* Ca3Zn3Ga (C2/m): r²SCAN unscreened plasma energy of free electrons 3.61 eV, least unscreened plasma energy over polarisations 2.30 eV, lowest plasmon 11.20 eV, plasmonic quality −ε1/ε2 at 633 nm 0.74, sunlight absorbed by an opaque piece 34 %, daylight through a 10 nm film 38 %
* monoclinic La2Ce3AcN6 (C2/m, #12): r²SCAN energy of formation -1.57 eV per atom